## initially bare Ge(100), with buckled dimers (p(2×2)), after adsorbing 3.1 S per nm², 1.28 nm² cell
r2SCAN+rVV10 results
remark: a rebuilt layer, which a real surface needn't reach; from a provisional projection
bond-averaged S-Ge ICOHP for added S atoms with Ge coordination number 2: -4.99 eV
mean BO(S–Ge) by ICOBI, added S bonded to 2 Ge: 0.86